We ran r2SCAN on Si on As's site next to a vacancy of As in zinc-blende GaAs [F-43m] (net spin 1 μB at charge +1 and 0 μB at charge 0) (remark: one charge is never the lowest (negative U); one vibration describes it poorly; one charge would lose its carrier to a band; such barriers missed their lab check, and real ones can be far lower) and found that its classical electron capture barrier at charge +1 from the configuration coordinate diagram is 0.47 eV and its Eb,p (classical, CC diagram, q = 0 before capture) is 0.23 eV.
We ran LDA on monoclinic P21/c ZrO2 with 6.25% cation-site Ba doping and 3.12% of O sites vacant for charge compensation (clamped to the polar phase's (001) plane at 0% biaxial strain, in its own lowest orientation, one quasi-random Zr30Ba2O62 cell) (remark: not checked against measurements) and found that its relative energy with respect to the ferroelectric Pca2_1 film is -11.9 meV per formula unit.
When interstitial H (charge 0; spin moment 1 μB; 2.1 Å into the 4H-SiC from the interface at the C face (000-1) of 4H-SiC; nearest its centre are H at 0.0 Å, C at 1.1 Å and C at 1.9 Å) in a stack of nitrogen-containing SiO2 on the ±(0001) surfaces of 4H-SiC is calculated with PBEsol on HSE06 geometries (remark: atoms' shifts narrowly missed their lab check; one small model of the interface), the defect-induced C 1s core-level binding energy shift (initial-state approximation, single atom at 2.4 Å from the defect centre, higher-valued of 2 groups there) is -0.07 eV, the defect-induced Si 2p core-level binding-energy shift without final-state effects, for an individual atom 2.4 Å from the defect centre is -0.17 eV, the defect-induced Si 2p core-level binding-energy shift without final-state effects, for an individual atom 2.5 Å from the defect centre is -0.11 eV, the defect-induced N 1s core-level binding-energy shift without final-state effects, for an individual atom 2.9 Å from the defect centre is 0.30 eV, the defect-induced Si 2p core-level binding-energy shift without final-state effects, for an individual atom 2.9 Å from the defect centre is 0.00 eV and the defect-induced C 1s core-level binding-energy shift without final-state effects, for an individual atom 3.2 Å from the defect centre is -0.14 eV.
When the As_C-Mg_C associate in diamond (C) (charge 0, spin 1/2, about C3v symmetry, nucleus: Mg with 9 C at 1.82 to 2.19 Å and 1 As at 2.19 Å, part of the defect, 2.19 Å from the atom with the most spin) is calculated with DD-PBE0 on HSE06 geometries (remark: the isotropic part lacks core polarization), the isotropic hyperfine constant a(²⁵Mg) is -36.8 MHz and the anisotropic ²⁵Mg hyperfine coupling constant b (A∥ = a + 2b) is -0.11 MHz.
When the Si_i defect in ZrO2 [Pca2_1, orthorhombic] is calculated with HSE06 (remark: a lower state may be missing; the host's gap may be too narrow; this method missed its lab check), the transition level (2-/0) above Ev is 4.83 eV, the transition level (2-/0) below Ec is 0.70 eV, the transition level (4-/2-) above Ev is 4.96 eV and the transition level (4-/2-) below Ec is 0.57 eV.
When the CCHCHO/Pt(111) adsorption system is calculated with rev-vdW-DF2, the net Bader charge of the adsorbate is -0.31 e, the ΔWF on adsorption, 1.29 nm² per adsorbate is -0.67 eV and the largest harmonic frequency of the adsorbed species is 3054 cm^-1.
We ran PBEsol on HSE06 geometries on P on Si's site next to a vacancy of Zr in ZrSiO4 [I41/amd] (charge 0, spin 1/2, about C1 symmetry, nucleus: O with 1 Si at 1.63 Å and 2 Zr at 2.13 to 2.33 Å, 2.76 Å from the atom with the most spin) (remark: this charge is never the stable one; the sign means little, as η is near 1) and found that its ¹⁷O nuclear quadrupole coupling e²Qq/h is 2.46 MHz.
When the reaction Zr(N(CH3)2)3* → Zr(N(CH3)2)2* + N(CH3)2* on Al-terminated D023-ZrAl3(110) is calculated with harmonic transition-state theory on r2SCAN+rVV10//rev-vdW-DF2 (remark: the same calculation in rev-vdW-DF2 missed its lab check on barriers), the log10 of the forward rate constant in s⁻¹ at 200 °C is 1.1, the log10 of the forward rate constant in s⁻¹ at 300 °C is 3.1, the log10 of the forward rate constant in s⁻¹ at 400 °C is 4.5 and the 300 °C reverse rate constant per site at unit coverages, log10(k/s⁻¹) is -1.7.
We ran RPBE on r2SCAN geometries on interstitial Mn diffusion in V2N [P-31m, trigonal] (remark: not checked against measurements; a lower path may be missing) and found that its in-plane migration barrier, (001) plane is 1.39 eV, its upper-bound activation energy for migration in three dimensions is 1.74 eV and its formation energy of the highest transition state for Mn migration, referenced to bulk Mn is 5.04 eV.
When Ag diffusion by exchange with a vacancy in Pd2Si [P-62m, hexagonal] (on Pd's site, paired with a vacancy of Pd) is calculated with optB86b-vdW on r2SCAN geometries (remark: not checked against measurements), the vacancy–solute binding energy, positive for attraction is 0.09 eV.
When the reaction O-H* + O-Hf(C5H5)(NMe2)2* → (O)2Hf(C5H5)(NMe2)* + HNMe2 (later ligand exchange; following O-H* + HfCp(NMe2)3 → O-Hf(C5H5)(NMe2)2* + HNMe2; the grafted Hf is bonded to one O of the surface) on amorphous Ta2O5 surface with 4.7 OH groups per square nanometer (1.27 nm² cell) is calculated with r2SCAN+rVV10 (remark: one patch of a glass that a learned potential made; the starting surface has a lower form), the Hf–O interatomic distance for the new bond in the product structure is 1.94 Å.
We ran BEEF-vdW on rescaled rev-vdW-DF2 geometries on inward transport of boron atoms at the (10-10)-oriented ruthenium surface (1.4 B atoms/nm², from its most stable site on the surface to that up to 2.15 Å deep) (remark: not checked against measurements) and found that its ZPE-uncorrected overall barrier is 1.37 eV.
We ran HISS on silicon on the gallium site near the interface of Al2O3 on cation-terminated In0.5Ga0.5As(001) (3.7 Å into the In0.5Ga0.5As from interface 1, the upper cation-terminated (001) face of In0.5Ga0.5As against Al2O3) (remark: one site in one model; one charge is only metastable; includes a wider rearrangement of the stack; the same calculation in HSE06 missed its lab check) and found that its ε(+1/0) − E_VBM, In0.5Ga0.5As is 1.56 eV, its ε(+1/-1) − E_VBM, In0.5Ga0.5As is 1.40 eV and its ε(0/-1) − E_VBM, In0.5Ga0.5As is 1.24 eV.
When the Ge_Al-Zr_Al associate in wurtzite AlN (charge -1, spin 1/2, about Cs symmetry, nucleus: Zr with 4 N at 2.01 to 2.28 Å and 1 Ge at 2.60 Å, part of the defect and with the most spin) is calculated with PBEsol on HSE06 geometries (remark: hardly checked against measurements for such a metal; much of the isotropic part may be the PAW potential's error; the isotropic part is numerically unsure by about 3 MHz; the orbital term is left out, and may be large; the isotropic part lacks core polarization), the isotropic hyperfine parameter a for zirconium-91 is 40.6 MHz.
We ran r2SCAN+rVV10 on V_O near the interface of amorphous Al2O3 deposited on monolayer WSe2 (1.7 Å into the amorphous Al2O3 from interface 1, at a site bonded to 3 Al) (remark: one site in one model; one charge is only metastable; not converged with the cell's size; a lower structure may be missing; the same calculation in HSE06 missed its lab check) and found that its thermodynamic charge transition level ε(+2/0) relative to the valence band maximum of monolayer WSe2 is -0.05 eV.
We ran r2SCAN on an O atom (bonded to 4 Ga at 1.86 to 2.27 Å) in amorphous phase of In-Ga-Zn-O with 1:4:1 cation stoichiometry (defect-free, quenched sample 4) (remark: such values missed their lab check; a learned potential made the glass) and found that its NQCC C_Q for ¹⁷O is -3.48 MHz and its ηQ is 0.13.